DFT results

Within HSE12s, a (010) slab of imiterite (Ag₂HgS₂) (P2₁/c) (15.7 Å thick film) (remark: doubtful: it includes the strain energy of another functional's geometry) is found to have a surface energy γ of 0.40 J/m2.
Within HLE16, Li3Hg2In3Se6S2 (P1) is found to have a hole eff. mass (directional harmonic avg.) of 0.741 mₑ.
NaScS₂(11-20) surface (R-3m) (7.4 Å thick film) was studied in DFT (PBEsol), where its surface energy γ equals 0.79 J/m2.
Within HSE03, Ag₃PTe₄ (Pmn2₁) is found to have a calculated minimum direct band gap of 0.593 eV and a hole eff. mass (directional harmonic avg.) of 0.216 mₑ.
Within DFT (PBEsol), SrCa3Zn (Cm) is found to have a compression modulus of 20 GPa.
A neutral La vacancy in LaSc2NO2 (P-3m1) (54-atom cell, from the pure elements) was studied in DFT (PBEsol), where its E_f equals 1.23 eV.
V substituting for Nb in 1T-NbS2 (P-3m1) (1 in 9) was studied in mBEEF, where its density of states within about 0.4 eV of the Fermi energy equals 0.424 states/eV per atom, its spin polarization near the Fermi level equals 1.60 % and its maximum spin magnetic moment on a single atom equals 1.970 μB.
Ta substituting for Zr in YZr₃N₄ (Pm-3m) (1 out of 12) was studied in DFT (PBEsol), where its density of states within about 0.4 eV of the Fermi energy equals 0.301 states/eV per atom.
Within HSE06 hybrid DFT, a neutral O self-interstitial in ScIn₂GaO₆ (Cm) (relative to the pure elements, supercell of 30 atoms) (remark: doubtful: it includes the strain energy of another functional's geometry) is found to have an E_f of 1.55 eV.
Within HSE06 hybrid DFT, a neutral Si-site vacancy (next to 5 Si, 4 Ti and 1 W) in Ti₃WSi₈ (C222) (24-atom supercell) is found to have a density of states within about 0.4 eV of the Fermi energy of 0.279 states/eV per atom.
Ba₂AgO₄ (I4/mmm) was studied in DFT-LDA, where its density of states within about 0.2 eV of the Fermi energy equals 0.489 states/eV per atom.
Within PET-OMAD-S (machine-learned potential), I substituting for Te in Pd₂BiTe₃ (P-3m1) (1 out of 18) is found to have an energy of substitution of 0.12 eV.
Within PET-MAD-S 1.6 (machine-learned potential), Cd substituting for Zn in SrCaZnPAs (Cmc21) (1 in 6) is found to have an energy of substitution of 0.30 eV.
Within r2SCAN meta-GGA, Bi substituting for Te in a sheet of Ga₂S₂Te (1 out of 12) is found to have a lattice constant a of 3.650 angstrom, a thickness between the outermost atoms of 6.707 angstrom, an avg. dopant–NN distance (6 neighbors) of 3.185 angstrom and a relative change in area per atom of -0.638 %.
Within r2SCAN meta-GGA, Ir₂Si (Pnma) is found to have a lattice constant a of 5.283 angstrom, a b-axis lattice constant of 3.984 angstrom and a unit-cell parameter c of 7.668 angstrom.
A neutral Pr-site vacancy in PrCu₂Ge₂ (I4/mmm) (25-atom supercell) was studied in DFT (PBEsol), where its density of states within about 0.4 eV of the Fermi energy equals 1.246 states/eV per atom, its spin polarization near the Fermi level equals 70.81 %, its cell spin magnetic moment equals 8.467 μB and its maximum spin magnetic moment on a single atom equals 2.014 μB.
A neutral Al-site vacancy (12-fold site) in TiPtAl₅ (P4/mmm) (28-atom supercell) was studied in DFT-LDA, where its density of states within about 0.4 eV of the Fermi energy equals 0.458 states/eV per atom.
A (100)-oriented film of Pd₂Au₆Al (~14 Å thick, indexed on the ordered crystal's axes) was studied in r2SCAN meta-GGA, where its density of states within about 0.2 eV of the Fermi energy equals 0.316 states/eV per atom.
Within DFT-LDA, Al substituting for Ga in Y₂Ir₃GaSi₄ (P-4m2) (1 out of 4) (remark: doubtful: it includes the strain energy of another functional's geometry) is found to have an energy of substitution of -0.52 eV.
Within r2SCAN+rVV10, Fe₂NiPt₄In (Fmmm) (remark: doubtful: it includes the strain energy of another functional's geometry) is found to have an alloy formation enthalpy from the Pmmm parent compounds Fe₃Pt₄In and Ni₃Pt₄In of -35.15 meV atom⁻¹.
La₂NiGa₆(110) surface (Fm-3m) (9.4 Å thick film) was studied in SOGGA, where its E_vac − EF equals 3.87 eV.
Within HSE06 hybrid DFT, MnFe₂CoNi₂(110) surface (P4mm) (6.9 Å thick film) (remark: doubtful) is found to have a density of states within about 0.2 eV of the Fermi energy of 0.308 states/eV per atom.
Within r2SCAN+rVV10, Tl substituting for In in chalcopyrite CuInSe2 (I-42d) (1 in 8) is found to have a calculated occupied-unoccupied gap of 0.000 eV.
Within r2SCAN+D3(BJ), Al substituting for Sn (next to 5 Se and 1 Te) in Sn₂Se₃Te (Pm) (1 out of 8) is found to have an energy of substitution of -0.62 eV.
Within r2SCAN meta-GGA, a neutral Li interstitial in KB2SbO6 (R-3) (40-atom cell) is found to have a max. displacement of host atoms of 0.299 angstrom.
Al₅Ga₃N₄P₄ (P1) was studied in optB88-vdW (remark: doubtful: it includes the strain energy of another functional's geometry), where its alloy formation enthalpy from the Cm parent compounds Ga₂NP and Al₂NP equals 38.57 meV atom⁻¹.
Within DFT (PBEsol), Ru₅Rh(10-10) surface (R32) (5.4 Å thick film) is found to have a surface energy γ of 3.69 J/m2.
Within DFT-LDA, MgAgAs-type TiPtGe is found to have a GH of 65.62 GPa, a Young's modulus E in the Hill approximation of 175.3 GPa, an elastic stiffness constant C11 of 235.4 GPa, an elastic stiffness constant C12 of 149.4 GPa, an elastic stiffness constant C44 of 87.08 GPa and a Poisson's ratio νH in the Hill approximation of 0.336.
Within r2SCAN meta-GGA, a neutral In-on-Ga antisite (site 2 of 3) in Sc₂In₃Ga₃N₈ (Cm) (relative to the pure elements, supercell of 32 atoms) is found to have an E_f of 0.92 eV.
Within DFT (PBEsol), MnAlB (P2/m) is found to have a density of states within about 0.4 eV of the Fermi energy of 0.517 states/eV per atom.
Sr substituting for Ca in CaPtAl (P4/nmm) (1 out of 8) was studied in HSE06 hybrid DFT, where its density of states within about 0.4 eV of the Fermi energy equals 0.377 states/eV per atom.
rutile VO₂(101) surface (P4₂/mnm) (9.5 Å thick film) was studied in MACE-MPA-0 (machine-learned potential), where its surface energy γ equals 0.94 J/m2.